With DFT-r2SCAN, we obtain for KBa<sub>3</sub>(N<sub>3</sub>)Te<sub>3</sub> (space group P2/m) a total magnetic moment per atom of 0.00 μ_B/atom.
With r²SCAN+rVV10, we obtain for AuThTe (space group P4/nmm) a total magnetic moment per atom of 0.04 μ_B/atom.
Calculations on KInO2 (space group R-3m) with optB86b-vdW yield a total magnetic moment per atom of 0.00 μ_B/atom.
With r²SCAN+rVV10, we obtain for CsRaPt<sub>4</sub> (space group F-43m) a total magnetic moment per atom of 0.00 μ_B/atom.
Calculations on YNi<sub>4</sub>Ge<sub>2</sub> (space group P4<sub>2</sub>/mnm) with DFT-r2SCAN yield a total magnetic moment per atom of 0.00 μ_B/atom.
With r²SCAN+rVV10, we obtain for CdSn<sub>2</sub>Cl<sub>6</sub> (space group R-3m) a total magnetic moment per atom of 0.00 μ_B/atom.
With DFT-r2SCAN, we obtain for Ti<sub>4</sub>Cd<sub>5</sub>N<sub>3</sub> (space group R3m) a total magnetic moment per atom of 0.00 μ_B/atom.
Calculations on La<sub>3</sub>Lu (space group Pm-3m) with DFT-PBE yield a total magnetic moment per atom of 0.00 μ_B/atom.
Calculations on Ba<sub>2</sub>AgAlSi<sub>2</sub> (space group P-4m2) with r²SCAN+rVV10 yield a total magnetic moment per atom of 0.00 μ_B/atom.
Calculations on monoclinic gallium sesquioxide with DFT-r2SCAN yield a total magnetic moment per atom of 0.00 μ_B/atom.
Calculations on gadolinium oxide chloride (space group R-3m) with r²SCAN+rVV10 yield a total magnetic moment per atom of 0.00 μ_B/atom.
With DFT-r2SCAN, we obtain for VMo3S7 (space group R3) (remark: the magnetic order is undecided) a total magnetic moment per atom of 0.00 μ_B/atom.
Calculations on zirconium silicon selenide (space group P4/nmm) with DFT (LDA) yield a total magnetic moment per atom of 0.00 μ_B/atom.
With r²SCAN+rVV10, we obtain for YScAu2 (space group Fm-3m) a total magnetic moment per atom of 0.00 μ_B/atom.
Calculations on BaNbAsO5 (space group Pnma) with DFT-r2SCAN yield a total magnetic moment per atom of 0.00 μ_B/atom.
Calculations on Nb4VSn2Si (space group I4/mcm) with DFT-r2SCAN yield a total magnetic moment per atom of 0.00 μ_B/atom.
Calculations on cesium tetrabromopalladate (space group I4/mmm) with r²SCAN+rVV10 yield a total magnetic moment per atom of 0.00 μ_B/atom.
Calculations on CsZr<sub>2</sub>As<sub>3</sub> (space group P-3m1) with DFT-r2SCAN yield a total magnetic moment per atom of 0.00 μ_B/atom.
With r²SCAN+rVV10, we obtain for 3R-molybdenum(IV) selenide a total magnetic moment per atom of 0.00 μ_B/atom.
With HSE06+D3, we obtain for Sc<sub>16</sub>Sn<sub>4</sub>O<sub>19</sub>F<sub>18</sub> (space group P1) a total magnetic moment per atom of 0.00 μ_B/atom.
With r²SCAN+rVV10, we obtain for Cs2PbB6O12 (space group P-3) a total magnetic moment per atom of 0.00 μ_B/atom.
With DFT-r2SCAN, we obtain for ReO(PO<sub>4</sub>) (space group P4/n) a total magnetic moment per atom of 0.00 μ_B/atom.
Calculations on CsBe2AlS4 (space group Ima2) with r²SCAN+rVV10 yield a total magnetic moment per atom of 0.00 μ_B/atom.
With r²SCAN+rVV10, we obtain for SrCN2 (space group I4/mcm) a total magnetic moment per atom of 0.00 μ_B/atom.